low-cristobalite SiO2 (101) facet terminated by single silanols at 4.9/nm², N atom (in C2H9N2Si; bonded to H, N and Si) of the adsorbed product of the step O-SiMe2(NMe2)* + N2H4 → O-SiMe2(NHNH2)* + HNMe2 (earlier: SiMe2(NMe2)2 binds at O-H and loses NMe2 as HNMe2), adsorption density 0.61 nm⁻²; HSE06 ΔSCF on r2SCAN+rVV10 geometries (remark: not checked against measurements; the product may have lower forms); N 1s core-level shift (CLS) from the line of N with bonds to 2 H and to N in gas-phase N2H4: -0.96 eV
β-Si3N4(0001) termination carrying 6.0 NH2 + 6.0 NH per nm², N atom (in C6H23HfN6Ti; bonded to H, Ti and Hf; donating an H bond to N) of the adsorbed product of the step Hf-N-H* + Ti(NMe2)4 → Hf-N-Ti(NMe2)3* + HNMe2 (earlier: HfCl4 binds at N-H and loses Cl as HCl, then NH3 replaces the grafted group's Cl with NH2, releasing HCl (three times)), adsorption density 0.67 nm⁻²; r2SCAN ΔSCF on r2SCAN+rVV10 geometries (remark: not checked against measurements; the product may have lower forms); N 1s photoemission binding-energy shift ΔE_b from the N site bonded to 2 C and Ti in an isolated TDMAT molecule: -3.49 eV; initial-state part of the N 1s shift (relative to N bonded to 2 C and Ti in gaseous Ti(NMe2)4): -2.10 eV; final-state (screening) part of the N 1s shift (relative to N bonded to 2 C and Ti in gaseous Ti(NMe2)4): -1.39 eV